Crystal & Symmetry & Case & Functional & Theoretical VBM–CBM gap [eV] & measured \\
\hline
WMo$_{2}$STe$_{3}$Se$_{2}$ & Cm, No. 8 & (001) biaxial strain, ε$_{∥}$ = +3%, ε$_{⊥}$ = 0 & HSE06 hybrid DFT & 0.94 & - \\
MgSiO$_{3}$ & R32, No. 155 & external pressure of 8 GPa & GW (G0W0 from r²SCAN) & 8.80 & MgSiO3 (enstatite, Pbca) at ambient pressure: band gap = 8.8 eV (300 K, normal-incidence specular reflectance) \\
Cs$_{2}$K$_{3}$NaH$_{4}$F$_{2}$ & C2, No. 5 & - & DD-PBE0 & 6.06 & - \\
trigonal InAlWO6 & No. 163 & - & r²SCAN+D3(BJ)-ATM & 3.07 & - \\
CaVNiAs$_{2}$ & I$\bar{4}$m2, No. 119 & - & PBEsol+DMFT & 0.00 & - \\
2H-barium nickelate & P63/mmc, no. 194 & -1.5% biaxial strain in the (10-10) plane & vdW-DF-C09 & 0.95 & - \\
BaSe2S & P-421m & -1% uniaxial strain along [100] & DFT (PBEsol) & 0.86 & - \\
Ga2AlTe3 & C2/m & +1.2% uniaxial strain along [010] & r²SCAN0 & 2.61 & - \\
Nb4GaSi & I422 & on the lattice of Zr4GaSi & optB86b-vdW & 0.00 & - \\
PtSSe & R$\bar{3}$m, No. 166 & shear strain of +1.8% between the [1$\bar{1}$00] and [0001] directions & optB88-vdW & 0.20 & - \\
PdCd & Pmma, No. 51 & in the unit cell of PdAg & DFT (PBEsol) & 0.00 & - \\
BaCuGa$_{3}$ & I4mm, No. 107 & - & HSE06 hybrid DFT & 0.00 & - \\